Simulation summary

At the DFT (r2SCAN) level, BaSrSi (Pnma) shows a static dielectric constant of 26.9.

At the r²SCAN+rVV10 and HSE06 level, Cs2NiP2S6 (P21/c) shows a static dielectric constant of 7.4.

At the r²SCAN and r²SCAN+rVV10 level, Sr2NI (R-3m) shows a static dielectric constant of 13.6.

At the DFT (r2SCAN) level, BaGeB2Se6 (P1) shows a static dielectric constant of 11.7.

According to r²SCAN+U and HSE06, Ca2VO3 (P-3m1) has a static dielectric constant of 10.8.

At the r²SCAN and r²SCAN+rVV10 level, PbSe2 (Pa-3) shows a static dielectric constant of 24.2.

At the DFT (r2SCAN) level, SrZn2WN4 (I-42m) shows a static dielectric constant of 15.0.

At the r²SCAN and HSE06 level, double perovskite LiLa2RuO6 shows a static dielectric constant of 25.0.